First-principles data

Hf3Zr3PtPd (R3, rhombohedral) / PBEsol / formation energy: -0.44 eV per atom
Ag2MoBr6 (R-3, rhombohedral) / rev-vdW-DF2 / formation energy: -0.64 eV per atom
Fe10Si (C2/m, monoclinic), ferromagnetic order / r²SCAN (remark: doubtful) / formation energy: -0.10 eV per atom
La4Ag3Li (Pmm2) / vdW-DF-cx (remark: doubtful: it includes the strain energy of another functional's geometry) / formation energy: -0.09 eV per atom
Sr2ZrSnO6 (C2/m, monoclinic) / HSE06 / formation energy: -2.86 eV per atom
PtNi9 (P-6m2, hexagonal), ferromagnetic order / BEEF-vdW (remark: doubtful: it includes the strain energy of another functional's geometry) / formation energy: 0.09 eV per atom; vs measured: Pt0.1Ni0.9 (alloy, Fm-3m): formation enthalpy -2.72 kJ/mol (298 K, solid solution, from solid Pt and Ni)
Sn2Zn2SeTe3 (P3m1, trigonal) / SevenNet-0+D3(BJ) (machine-learned potential) / formation energy: -0.30 eV per atom
TaAu5 (P-62m, hexagonal) / BEEF-vdW / formation energy: 0.03 eV per atom
Pb2HfZrF12 (C222, orthorhombic) / PBEsol / formation energy: -3.25 eV per atom
LaTiP2 (R-3m, rhombohedral) / PET-OMat-S (machine-learned potential) / formation energy: -1.27 eV per atom
LiScPdGe (P-43m, cubic) / LDA (remark: doubtful: it includes the strain energy of another functional's geometry) / formation energy: -0.58 eV per atom
Mg5RhZn (P4/mmm, tetragonal) / TM / formation energy: -0.08 eV per atom
LaAuO2 (P2/c) / PBEsol / formation energy: -2.21 eV per atom
Sc8AsP3Te4 (R-3m) / r²SCAN / formation energy: -1.58 eV per atom
Sr2AgBi (Fm-3m, cubic) / AM05 (remark: doubtful: it includes the strain energy of another functional's geometry) / formation energy: -0.60 eV per atom
SrCa3Cu4 (P3m1) / BEEF-vdW (remark: doubtful: it includes the strain energy of another functional's geometry) / formation energy: -0.12 eV per atom